Compound & Space group & Case & Functional & Remark & Result \\
\hline
gaseous CrO2I2⁺ & - & doublet, rearranged, cation of: diiododioxochromium & ωB97X-D3(BJ) & - & Hirshfeld charge of the chromium atom 0.67 e; charge on each oxygen atom by Hirshfeld partitioning -0.24 e; charge on each iodine atom by Hirshfeld partitioning 0.41 e; Cr Hirshfeld spin population 1.08; Hirshfeld spin population on each O atom -0.05; Hirshfeld spin population on each I atom 0.01 \\
gas-phase dissociative ionization e⁻ + (CH2SiH2)3 → C3H11Si3 (SMILES [CH]1[SiH2]C[SiH2]C[SiH2]1) + H⁺ + 2 e⁻ & - & parent molecule: 1,3,5-trisilacyclohexane & B2GP-PLYP-D3(BJ)//ωB97X-D3(BJ) & not checked against measurements & thermodynamic threshold energy at 0 K 17.70 eV \\
Al1 Ni1 & Pm-3m & manganese on a nickel site at an antiphase domain boundary lying on (110), fault vector 1/2[1-11], slid laterally off the ideal configuration & r2SCAN & not checked against measurements & E_seg at the site nearest the fault plane, negative for binding -0.289 eV \\
organosilicate glass (SiCOH) with CH2 as a quarter of its bridges (modelled as Si32C16O48H32) & - & one Kr atom, at one cell's bottleneck, in a ring of 11 Si, 3 C and 8 O atoms, centred 0.95 Å from the nearest atom of the undisturbed glass, closest contact Kr to H 2.43 Å, at the transition state & r2SCAN+rVV10 & the glass is a bond-switching model & q_Bader(Kr) 0.01 e; max. glass-atom displacement 1.98 Å; host strain energy 0.82 eV \\
dissociative electron attachment to gas-phase ZnF(NH2) producing ZnF⁻ and NH2 & - & - & r2SCAN-D4//ωB97X-D3(BJ) & not checked against measurements & thermodynamic threshold energy at 0 K 1.47 eV \\
InGaZnO4 (amorphous) & - & one H2O molecule, closest guest–host pair H···O at 1.35 Å, in one cell's bottleneck centred 1.65 Å from the nearest atom of the glass without the guest & r2SCAN+rVV10 & not checked against measurements; a learned potential made the glass; bonds of the glass change; for the intact gas, which may also react with the glass; the gas reacts beyond the saddle & energy barrier for permeation from the gas phase to the highest saddle point on the most favourable path through the glass 2.53 eV; energy barrier for diffusion along the easiest path through the glass (highest point minus lowest-energy site) 2.99 eV; ΔE_ZPE for the barrier to permeation 0.09 eV \\
a-InGaZnO (In:Ga:Zn = 3:1:1) & - & O atom (bonded to 2 Ga and 1 Zn at 1.84 to 2.03 Å), defect-free, melt-quenched sample 1 & r2SCAN with semicore states & such values missed their lab check; a learned potential made the glass; the sign means little, as η is near 1 & ¹⁷O quadrupolar coupling constant C_Q 3.67 MHz \\
2H-AlN & - & As_{Al}, charge -3, spin 1/2, about C1 symmetry, nucleus: Al with 4 N at 1.81 to 1.90 Å, 3.22 Å from the atom with the most spin & DD-PBE0 on HSE06 geometries & this charge is never the stable one; the isotropic part lacks core polarization & ²⁷Al isotropic hyperfine coupling constant 30.8 MHz; ²⁷Al dipolar hyperfine coupling b (A∥ = a_iso + 2b) 1.84 MHz \\